Computed values

bare Pnma-NiSi(010) (shortest cell edge along b), surface Ni atom (bonded to 6 Si, and to Hf of the adsorbate; 1.3 Å below the adsorbate-free surface's top heavy atom; one of 2 alike) beside reacted HfI4 (split into HfI2 (on Ni and Si), I (on Ni) and I (on Si)), coverage = 0.89/nm2 by RPBE ΔSCF on r²SCAN+rVV10 geometries (remark: its lab check passed, but had no case like this; the thin slab distorts; the surface is metastable, as it has a lower form; its calibration, in a metal, may not carry over; other products may be lower) -> Ni 2p3/2 binding energy (referenced to the Fermi level, calibrated to one measured line) 853.14 eV